Calculations on Pt in place of one Co atom 4.3 Å below the Co/Si-terminated CoSi(100) surface with rev-vdW-DF2 yield a height of Pt relative to the top atomic plane of the clean surface of -4.31 Å, an off-site displacement of Pt of 0.03 Å, a Pt–Si nearest-neighbour distance of 2.43 Å, a Pt–Co nearest-neighbour distance of 2.73 Å, an atoms-in-molecules (AIM) charge of platinum of -1.49 e and a max. host atom displacement of 0.15 Å.
Calculations on Pt_Mo defect at a depth of 2.3 Å in Mo/Si-terminated tetragonal MoSi2(110) with rev-vdW-DF2 yield a height of Pt relative to the top atomic plane of the clean surface of -2.37 Å, an off-site displacement of Pt of 0.06 Å, a Pt–Si nearest-neighbour distance of 2.60 Å, a Pt–Mo nearest-neighbour distance of 3.14 Å, an atoms-in-molecules (AIM) charge of platinum of -1.11 e and a max. host atom displacement of 0.25 Å.
Calculations on Al-terminated θ-CuAl2(001) with one Cu atom 1.0 Å below the surface replaced by Pt with rev-vdW-DF2 yield a height of Pt relative to the top atomic plane of the clean surface of -0.87 Å, an off-site displacement of Pt of 0.11 Å, a Pt–Al nearest-neighbour distance of 2.53 Å, a Pt–Cu nearest-neighbour distance of 2.61 Å, an atoms-in-molecules (AIM) charge of platinum of -3.49 e and a max. host atom displacement of 0.13 Å.
Calculations on Pt-substituted NiSi2(111) (Si-terminated, one Si → Pt, site depth 1.4 Å) with rev-vdW-DF2 yield a height of Pt relative to the top atomic plane of the clean surface of -1.57 Å, an off-site displacement of Pt of 0.13 Å, a Pt–Si nearest-neighbour distance of 2.49 Å, a Pt–Ni nearest-neighbour distance of 2.53 Å, an atoms-in-molecules (AIM) charge of platinum of -0.99 e and a max. host atom displacement of 0.31 Å.
Calculations on Pt in place of one Cu atom 2.1 Å below the Cu(111) surface with rev-vdW-DF2 yield a height of Pt relative to the top atomic plane of the clean surface of -2.04 Å, an off-site displacement of Pt of 0.02 Å, a Pt–Cu nearest-neighbour distance of 2.58 Å, an atoms-in-molecules (AIM) charge of platinum of -0.61 e and a max. host atom displacement of 0.07 Å.
Calculations on substitutional Pt at a site 3.1 Å below the W(100) surface with rev-vdW-DF2 yield a height of Pt relative to the top atomic plane of the clean surface of -3.06 Å, an off-site displacement of Pt of 0.04 Å, a Pt–W nearest-neighbour distance of 2.74 Å, an atoms-in-molecules (AIM) charge of platinum of -1.11 e and a max. host atom displacement of 0.08 Å.
Calculations on Pt replacing one Si atom in the outermost atomic layer of the Si-terminated (112) surface of tetragonal WSi2 with rev-vdW-DF2 (remark: metastable, as the impurity lies lower away from the site) yield a height of Pt relative to the top atomic plane of the clean surface of 0.05 Å, an off-site displacement of Pt of 0.59 Å, a Pt–Si nearest-neighbour distance of 2.33 Å, a Pt–W nearest-neighbour distance of 2.70 Å, an atoms-in-molecules (AIM) charge of platinum of -0.95 e and a max. host atom displacement of 0.36 Å.
Calculations on Pt in place of one Si atom 1.5 Å below the Si-terminated IrSi(011) surface (axes b < a < c) with rev-vdW-DF2 yield a height of Pt relative to the top atomic plane of the clean surface of -1.57 Å, an off-site displacement of Pt of 0.34 Å, a Pt–Si nearest-neighbour distance of 2.46 Å, a Pt–Ir nearest-neighbour distance of 2.60 Å, an atoms-in-molecules (AIM) charge of platinum of -0.40 e and a max. host atom displacement of 0.53 Å.